Simulation summary

At the r2SCAN+rVV10 level, an F atom (bonded to B, and to Zn of the surface) of intact adsorbed BF3 on bare, unpassivated amorphous InGaZnO4 (areal coverage of 0.86 per square nanometer) (remark: one small patch, and a learned potential made the glass) shows a d(F–B) of 1.54 angstrom, a F(adsorbate)-Zn(surface) bond distance of 2.02 angstrom and a vertical offset Δz from the highest non-H atom of the pre-adsorption surface of 0.0 angstrom.